Computed values

Task: estimate the PBEsol on HSE06 geometries result for the complex formed by an O vacancy and an O vacancy (VO–VO) in monoclinic zirconium dioxide (P2_1/c) (charge +1, spin 1/2, on the O site with 4 Zr at a mean 2.21 Å and the O site with 3 Zr at a mean 2.09 Å, about C1 symmetry, nucleus: Zr with 5 O at 2.03 to 2.23 Å, 3.47 Å from the atom with the most spin) (remark: hardly checked against measurements for such a metal; much of the isotropic part may be the PAW potential's error; the isotropic part is numerically unsure by about 3 MHz; the orbital term is left out, and may be large; the isotropic part lacks core polarization).
Answer: ⁹¹Zr Fermi contact term A_iso -21.8 MHz